Formula	Case	Functional	Remark	O 1s binding energy shift in the initial-state approximation, relative to the O mean in the pristine film [eV]	O 1s BE shift (initial state only, same atom, defective minus pristine) [eV]
amorphous form of InGaZnO<sub>4</sub>	O atom (bonded to 1 In, 1 Ga and 1 Zn; 2.93 Å from the defect) at interstitial H (charge -1; as H on metal; nearest metals In at 1.8 Å, Zn at 2.0 Å, Ga at 2.9 Å, Ga at 3.0 Å and Ga at 3.2 Å)	DFT (r2SCAN)	not checked against measurements; a learned potential made the glass; usually not the lowest form at this charge; includes a lasting rearrangement of the glass; without the cell's charged background, about 0.2 eV higher per unit of positive charge; with the core hole its sign may differ	-0.56	0.01
non-crystalline In–Ga–Zn oxide with [In]:[Ga]:[Zn] = 1:3:6	O atom (bonded to 2 In and 1 Zn; 3.05 Å from the defect) at an O vacancy (charge +2; the missing O was bonded to 2 In, 1 Ga and 1 Zn; nearest metals In at 2.0 Å, Zn at 2.2 Å, Ga at 2.3 Å, In at 2.7 Å and Zn at 3.3 Å)	DFT (r2SCAN)	not checked against measurements; a learned potential made the glass; includes a lasting rearrangement of the glass; without the cell's charged background, about 0.2 eV higher per unit of positive charge; with the core hole its sign may differ	-0.41	-0.07
a-InZnO (In:Zn = 1:2)	O atom (bonded to 1 In and 3 Zn; 3.82 Å from the defect) at interstitial H (charge +1; as a hydroxyl; nearest metals Zn at 2.5 Å, Zn at 2.6 Å, In at 2.6 Å, In at 2.6 Å and Zn at 2.8 Å)	DFT (r2SCAN)	not checked against measurements; a learned potential made the glass; without the cell's charged background, about 0.2 eV higher per unit of positive charge; with the core hole its sign may differ	-0.14	0.14
amorphous In-Ga-Zn oxide (In:Ga:Zn = 4:1:1)	O atom (bonded to 3 In; to 3 In and 1 Ga without the defect; 2.91 Å from the defect) at an O vacancy (charge +2; the missing O was bonded to 3 In and 1 Zn; nearest metals In at 2.3 Å, In at 2.4 Å, In at 2.4 Å, Zn at 2.7 Å and Ga at 3.6 Å)	DFT (r2SCAN)	not checked against measurements; a learned potential made the glass; includes a lasting rearrangement of the glass; without the cell's charged background, about 0.2 eV higher per unit of positive charge; with the core hole its sign may differ	-0.22	-0.52
amorphous form of Ga<sub>2</sub>O<sub>3</sub>	O atom (bonded to 3 Ga; 3.32 Å from the defect) at an O vacancy (charge 0; the missing O was bonded to 3 Ga; nearest metals Ga at 1.4 Å, Ga at 1.5 Å, Ga at 2.3 Å, Ga at 3.2 Å and Ga at 3.6 Å)	DFT (r2SCAN)	not checked against measurements; a learned potential made the glass; with the core hole its sign may differ	-0.17	-0.24
non-crystalline In–Ga–Zn oxide with [In]:[Ga]:[Zn] = 2:3:1	O atom (bonded to 3 Ga; 2.53 Å from the defect) at an O vacancy holding one H (charge -1; as H on metal; the missing O was bonded to 1 In and 2 Ga; nearest metals Ga at 1.6 Å, Ga at 2.2 Å, In at 2.5 Å, Ga at 2.7 Å and Ga at 3.5 Å)	DFT (r2SCAN)	not checked against measurements; a learned potential made the glass; it may ionize in a larger cell; metals trap two of the electrons, and in HSE06 such forms are almost never as stable as charge +1; without the cell's charged background, about 0.2 eV higher per unit of positive charge; with the core hole its sign may differ	0.73	-0.12
amorphous In-Ga-Zn oxide (In:Ga:Zn = 4:2:3)	O atom (bonded to 2 In and 1 Zn; 2.97 Å from the defect) at an O vacancy (charge 0; the missing O was bonded to 1 In, 1 Ga and 1 Zn; nearest metals Ga at 1.5 Å, Zn at 1.6 Å, In at 2.1 Å, In at 3.2 Å and In at 3.4 Å)	DFT (r2SCAN)	not checked against measurements; a learned potential made the glass; with the core hole its sign may differ	0.28	0.20
amorphous Ga-Zn oxide (Ga:Zn = 2:1)	O atom (bonded to 3 Ga; 3.87 Å from the defect) at interstitial H (charge +1; as a hydroxyl; nearest metals Ga at 2.4 Å, Zn at 2.5 Å, Zn at 2.5 Å, Ga at 2.7 Å and Ga at 2.8 Å)	DFT (r2SCAN)	not checked against measurements; a learned potential made the glass; without the cell's charged background, about 0.2 eV higher per unit of positive charge; with the core hole its sign may differ	0.15	0.23
amorphous In-Ga-Zn oxide (In:Ga:Zn = 2:1:1)	O atom (bonded to 1 In and 2 Ga; 3.11 Å from the defect) at an O vacancy (charge 0; the missing O was bonded to 1 In, 1 Ga and 1 Zn; nearest metals Ga at 1.5 Å, In at 1.7 Å, Zn at 2.0 Å, Ga at 3.1 Å and Zn at 3.5 Å)	DFT (r2SCAN)	not checked against measurements; a learned potential made the glass; with the core hole its sign may differ	0.49	-0.15
amorphous In-Ga-Zn oxide (In:Ga:Zn = 1:3:2)	O atom (bonded to 1 In, 1 Ga and 1 Zn; 2.98 Å from the defect) at an O vacancy holding one H (charge +1; as H on metal; the missing O was bonded to 3 Ga; nearest metals Ga at 1.7 Å, Ga at 1.9 Å, Ga at 2.0 Å, Zn at 3.5 Å and Zn at 3.5 Å)	DFT (r2SCAN)	not checked against measurements; a learned potential made the glass; without the cell's charged background, about 0.2 eV higher per unit of positive charge; with the core hole its sign may differ	-0.07	0.09
amorphous form of In<sub>2</sub>O<sub>3</sub>	O atom (neighbours In at 2.06 Å (which has 6 O), In at 2.09 Å (5 O), In at 2.09 Å (5 O); 2.43 Å from the defect) at an O vacancy holding two H (charge 0; as two H on metals; the missing O was bonded to 4 In; nearest metals In at 1.8 Å, In at 2.4 Å, In at 2.5 Å, In at 3.1 Å and In at 3.7 Å)	DFT (r2SCAN)	not checked against measurements; a learned potential made the glass; with the core hole its sign may differ	-0.13	-0.61
a-InZnO (In:Zn = 1:3)	O atom (bonded to 1 In and 3 Zn; 1.64 Å from the defect) at interstitial H (charge +1; as a hydroxyl; nearest metals Zn at 2.1 Å, Zn at 2.4 Å, In at 2.6 Å, In at 2.7 Å and Zn at 2.7 Å)	DFT (r2SCAN)	not checked against measurements; a learned potential made the glass; includes a lasting rearrangement of the glass; without the cell's charged background, about 0.2 eV higher per unit of positive charge; with the core hole its sign may differ	-0.16	0.11